{"formula": "Cs2TaBr2I4", "sg": "C2/m", "case": "(110) surface, 12.9 Å film", "xc": "DFT-HSE06", "work function Φ [eV]": 3.85}
{"formula": "TiAu4", "sg": "No. 12", "case": "substitutional In impurity at the Au site, 1 in every 24 substituted", "xc": "DFT-r2SCAN", "substitutional energy [eV]": 0.69}
{"formula": "In3Ga3As2Sb4", "sg": "No. 156", "case": "substitutional Cd impurity at the In site (site 1 of 3), 1 in every 9 substituted", "xc": "DFT-r2SCAN", "substitutional energy [eV]": 0.50}
{"formula": "GaAl3N3P", "sg": "No. 8", "xc": "DFT-PBEsol", "calculated gap between the highest occupied and lowest unoccupied levels [eV]": 0.066}